Calculated properties

diffusion of the Si self-interstitial along the coincidence interface of tetragonal MoSi2(110) with N-terminated WC-type TaN(0001), surface cell ratio 4:9, misorientation 0.1°, ε1 = 2.8% and ε2 = 2.5% in TaN / RPBE (remark: the same calculation in r2SCAN missed its lab check; an idealized interface) / ΔE_seg (reference: same defect in bulk MoSi2, negative = segregation favored): -5.93 eV
elementary step SiClF3* + * → SiClF2* + F* on NiSi2(111) with Si termination / rev-vdW-DF2 / fluorine-silicon distance in the activated complex (bond being broken): 1.78 angstrom / transition-state imaginary-mode wavenumber with immobile slab atoms, sign dropped: 69 1/cm / total net Bader charge of the adsorbed species in the TS geometry: -0.52 e / ZPE correction to the forward barrier: -0.04 eV
beta-Si3N4, point defect Ta_i, dopant-favourable growth limit, μ_Ta − μ_Ta(elemental) = -0.8 eV / r²SCAN with HSE06 band edges (remark: a lower state may be missing; the defect may not keep this charge in a larger cell; not checked against measurements) / formation energy at the VBM for charge state -2: 19.31 eV
clean Si(001)-2×1, band of the bend of GeH bonded to Ge and two Si (2 modes per cell) at the reacting site after the step PH3(g) → PH2* + H* (at the two atoms of one dimer (bare Ge and bare Ge)), 2.4 nm² cell / PBEsol (remark: the product may have lower forms) / intensity-weighted average harmonic wavenumber: 542 1/cm
RuO(CH2CHCHCH2)(ads) on Ru(10-15) / rev-vdW-DF2 (remark: this method missed its lab check; a bond is so stretched that an adsorbate may be little more than its pieces) / formation energy referenced to solid Ru and gas-phase CH4, H2O and H2: 1.89 eV
Sr2TiO4 in the Ruddlesden-Popper structure, (001) epilayer with +2% biaxial strain, sp. gr. I4/mmm / LDA (remark: not checked against measurements) / elastic strain energy relative to the stress-free state: 64.9 meV per formula unit / average biaxial stress (+ tensile, − compressive): 5.4 GPa
wurtzite-structured AlN(0001) thin film with titanium-terminated TiB2(0001) top and bottom electrodes shorted together, 8 cation planes in the film, lattice mismatch taken up by straining the AlB2-type TiB2, sharp-interface monodomain model / r²SCAN+rVV10 (remark: not checked against measurements) / out-of-plane electric field E_film (negative if opposed to the polarization P): 11.2 MV/cm
amorphous In-Ga-Zn oxide (In:Ga:Zn = 1:2:1), O atom (neighbours Ga at 1.80 Å (which has 3 O), Zn at 1.94 Å (4 O), In at 2.17 Å (6 O); 2.84 Å from the defect) at an O vacancy (charge +1; the missing O was bonded to 3 Ga; nearest metals Ga at 1.8 Å, Ga at 1.8 Å, Ga at 2.4 Å, Ga at 3.3 Å and Zn at 3.4 Å) / LAK on r²SCAN geometries (remark: not checked against measurements; a learned potential made the glass; this form is never the stable one in HSE06) / A_iso(¹⁷O): -43.1 MHz / principal ¹⁷O hyperfine coupling constant of smallest magnitude: -29.6 MHz / ¹⁷O hyperfine principal value (intermediate in magnitude): -30.3 MHz / principal ¹⁷O hyperfine coupling constant of largest magnitude: -69.3 MHz
clean (110) facet of W, reaction [C2H5O]* + HfI4 → I* + [C2H5O]HfI3 at a full inhibitor layer of ethanol (bound by EtOH → C2H5O* + ½ H2; 6.7 per nm²), simulation cell cross-section 1.48 nm² / optB88-vdW//r²SCAN+rVV10 (remark: not checked against measurements) / final-state energy with products adsorbed, relative to reactants at infinite separation: -0.81 eV
chlorinated rutile TiO2(110), with 2.6 terminal Cl and 2.6 bridging Cl per nm², surface Ti atom (bonded to 5 O and Cl; 2.5 Å below the surface's top heavy atom; one of 7 alike) / HSE06 ΔSCF on r²SCAN+rVV10 geometries (remark: its lab check passed, but had no case like this; its calibration, in a metal, may not carry over; less sure for a transition metal in a compound) / Ti 2p3/2 binding energy (referenced to the vacuum level, calibrated to one measured line): 464.49 eV
one Na atom on free-standing monolayer graphene with a V2 defect singly H-terminated at all 4 rim sites / HSE06+rVV10 on r²SCAN+rVV10 geometries (remark: not checked against measurements) / Eb for penetration through the sheet, from the landing site: 2.16 eV
silanol-terminated SiO2(101) in the α-cristobalite structure, αOH = 4.9 OH/nm² (single silanols only), reaction O-H* + Ni(acac)2 → O-Ni(acac)* + Hacac (first ligand exchange), periodic surface cell, 1.63 nm² / r²SCAN+rVV10 (remark: this method missed its lab check on barriers; a spin crossing wasn't calculated; its electronic state is in doubt) / Ea from the adsorbed state: 1.05 eV / transition state energy with respect to the isolated reactants: -0.34 eV / barrier for the back reaction of the adsorbed products: 0.32 eV
α-GeTe (space group R3m), Pt on Ge's site / r²SCAN+rVV10 (remark: this charge state isn't settled) / r_min(Pt–Te), charge state q = 0: 2.72 angstrom / off-centre displacement of the Pt atom at charge 0: 0.20 angstrom / r_min(Pt–Ge), charge state q = -2: 2.59 angstrom / off-centre displacement of the Pt atom at charge -2: 2.11 angstrom
a-InGaZnO (In:Ga:Zn = 1:1:2), O atom (neighbours Zn at 1.94 Å (which has 4 O), Zn at 1.97 Å (4 O), In at 2.17 Å (6 O)), defect-free quenched configuration #1, spectral broadening 1 eV, measured ZnO peak used as the energy calibration standard / r²SCAN with half a core hole (remark: such values missed their lab check; a learned potential made the glass) / rising-edge energy at 0.25 Mb in the O K-edge absorption spectrum: 531.19 eV / normalized first moment of the O K-edge XAS spectrum over 528–548 eV: 538.29 eV / oxygen K-edge absorption peak energy (1st of 4 peaks): 533.8 eV / energy position of oxygen K-edge XANES peak 2 of 4: 536.1 eV / energy of the 3rd of 4 peaks in the O K-edge XAS spectrum: 537.7 eV / O K-edge XAS peak position (4th of 4 peaks): 544.7 eV
hydroxylated monoclinic ZrO2(-111), with 4.5 bridging OH per nm², C atom (in C7H11HfN; bonded to 3 H and N; one of 2 alike) of the adsorbed product of the step O-H* + O-Hf(C5H5)(NMe2)2* → (O)2Hf(C5H5)(NMe2)* + HNMe2 (earlier: HfCp(NMe2)3 binds at O-H and loses NMe2 as HNMe2), coverage 0.75 per nm² / r²SCAN ΔSCF on r²SCAN+rVV10 geometries (remark: its lab check passed, but had no case like this; the product may have lower forms) / C 1s XPS binding energy referred to the vacuum level of the surface before adsorption and calibrated to a single measured peak: 290.21 eV
atomic O adsorbed on a free monolayer of MoS2, coverage 0.72 per nm² / RPBE-D3//r²SCAN+rVV10 (remark: not checked against measurements) / Ead (negative values indicate attraction to the surface): -3.40 eV / adsorption energy with respect to 1/2 O2(g): -0.50 eV